crystal	symmetry	system	theory	calculated bandgap [eV]
BaSrRh₂O₆	P3m1	-	MS2	0.00
Co4NiPt4Cu	Cm	at 1.5 GPa	PBEsol	0.00
MgTiF₆	P3̄1c	-	HSE06	6.97
LuHBrI	P3m1	-	revPBE0	4.87
scheelite-type SrMoO4	I41/a	at 12 GPa	LDA	3.81
ordered GaSe₀.₅S₀.₅	P2/m	-1% uniaxial strain parallel to [010]	HSE06	2.17
MgHg5S6	R32	-	PBE0	1.66
CaZnCdWO6	R3	-	SCAN	3.25